Compound & Space group & System & Method & Remark & Result \\
\hline
SbAs & R3m & (11-20) surface, 8.1 Å film & GGA-PBE & doubtful: it includes the strain energy of another functional's geometry & surface energy σ 0.3 J m-2 \\
InGaSe$_{2}$ & P$\bar{3}$m1 & - & PBE+D3(BJ) & - & B$_{0}$ 29 GPa \\